Simulation summary

Crystal & Space group & Case & Functional & Result \\
\hline
AgAu$_2$ & Immm, No. 71 & Ga at the Au position (Ga$_{Au}$), 10% Ga & DFT-PBEsol & lattice constant a 2.835 Å; lattice constant b 4.124 Å; lattice constant c 8.611 Å; mean distance from the doped site to its 12 nearest neighbours 2.855 Å; change in volume per atom -0.379 % \\
ordered Si$_{0.5}$Ge$_{0.5}$ & Pm, No. 6 & neutral interstitial H atom (H$_{i}$), 32-atom cell, Ge-rich & DFT-PBE & formation energy 1.44 eV \\